DFT results

Within MS-B86bl, Hf₂PdAu₃ (P4mm, tetragonal) is found to have an average DOS within approximately ±0.2 eV of the Fermi level of 0.252 states/eV per atom.
Within r²SCAN, Ti₂W₂C₃ (Imm2, orthorhombic) is found to have an average DOS within approximately ±0.2 eV of the Fermi level of 0.384 states/eV per atom.